Simulation summary

Q: What does r2SCAN+rVV10 give for SiMe3(OH) adsorbed on Si0.5Ge0.5(100)-(2×1), with one H on each dimer atom (molecularly adsorbed at 0.82 per nm²) (remark: one random arrangement of the alloy)?
A: The minimum non-bonding separation of adsorbate H from surface Ge is 2.84 Å and the largest change in Si–C bond distance upon adsorption is 0.010 Å.